{"formula": "silicon (Si)", "case": "Fᵢ-Zn_Si, charge 0, spin 1/2, about Cs symmetry, nucleus: Si with 4 Si at 2.35 to 2.36 Å, 3.68 Å from the atom with the most spin", "xc": "hybrid DFT (HSE06)", "remark": "the isotropic part lacks core polarization", "²⁹Si isotropic hyperfine coupling constant [MHz]": -23.5, "anisotropic ²⁹Si hyperfine constant b (A∥ = a + 2b) [MHz]": -6.19}
{"formula": "4H-silicon carbide", "case": "Hᵢ-Al_Si, 4H polytype, charge -1, spin 1/2, on the quasi-cubic site of Si, about Cs symmetry, nucleus: Si with 4 C at 1.88 to 1.89 Å, 3.98 Å from the atom with the most spin", "xc": "r2SCAN on HSE06 geometries", "remark": "this charge is never the stable one; the isotropic part lacks core polarization", "²⁹Si isotropic hyperfine coupling constant [MHz]": -33.1, "anisotropic ²⁹Si hyperfine constant b (A∥ = a + 2b) [MHz]": -2.99}